{"compound": "β-Ga2O3 (C2/m) with Mn on 4.17% of the Ga sites (1.6×10²¹ cm⁻³)", "system": "periodic array of neutral dopants, site beside 6 O, at the undoped r2SCAN lattice, site symmetry m, no spin-orbit coupling", "method": "LAK on r2SCAN geometries", "remark": "not checked against measurements; another form is close in energy, and other methods may prefer it", "Mn character of the CBM [%]": 1.1, "Ec(minority spin) − Ec(majority spin) [eV]": 0.014}